Crystal, Space group, System, Theory, Remark, Result
Ca6ZnAl, I4/mmm, "(100) surface, 7.9 Å film", HSE06, doubtful, average DOS within approximately ±0.2 eV of the Fermi level 0.780 states/eV per atom
hexagonal Y₃Rh₂Au₃, P6̄2m, "(101̄0)-oriented surface, 12.3-Å-thick slab", r2SCAN, -, average DOS within approximately ±0.2 eV of the Fermi level 0.439 states/eV per atom
orthorhombic Ru₃Rh, Imm2, -, SOGGA, -, average DOS within approximately ±0.2 eV of the Fermi level 0.891 states/eV per atom; average vF 5.139 10⁵ m/s
CoNi5, P-6m2, "(11-20) surface, 6.1 Å film", PBEsol, -, average DOS within approximately ±0.2 eV of the Fermi level 1.587 states/eV per atom; spin polarization near the Fermi level -79.19 %; largest atomic spin magnetic moment 1.967 μ_B